Computed values

With vdW-DF-cx, we obtain for a Na$_{\mathrm{Fe}}$ center in α-FeSi$_2$ (dopant: Na, 12.5%) a DOS within ~0.4 eV of E$_F$ of 0.419 states/eV per atom, a degree of spin polarisation around E$_F$ of 17.62 %, a total spin moment per cell of 1.72 μ_B and a maximum site-projected spin moment of 0.443 μ_B.

Calculations on the (100) surface plane of Ti$_3$Ru$_4$Al in I4/mmm (thickness t = 4.3 Å) with DFT-PBEsol yield a work function φ of 4.6 eV.

With vdW-DF-cx, we obtain for La$_2$CuAuIn$_6$ in Amm2 an atomic volume of 24 Å^3/atom.

With DFT (LDA), we obtain for the (11-20) surface of LiNbO2 in R3m (10.1 Å film) an electron affinity (EA) of 3.1 eV.

Calculations on the (010) surface of MgTi4N5 in Immm (4.2 Å film) with DFT-HSE06 (remark: doubtful) yield a work function φ of 2.5 eV.

Calculations on a neutral V$_{\mathrm{S}}$ center (site 2 of 6) in Cd$_7$HgS$_6$Te$_2$ in P3m1 (48 atoms per supercell, pure elements as reference) with DFT-HSE06 (remark: doubtful: it includes the strain energy of another functional's geometry) yield a formation energy E$_f$ of 2.9 eV.

With DFT-HSE06, we obtain for the (100) surface plane of β-BiFeO$_3$ (thickness t = 8.3 Å) (remark: not the ground state) a surface energy γ of 0.6 J m⁻².

With r²SCAN+D3(BJ), we obtain for Nb2Te in P4/nmm a formation energy of -0.3 eV atom⁻¹.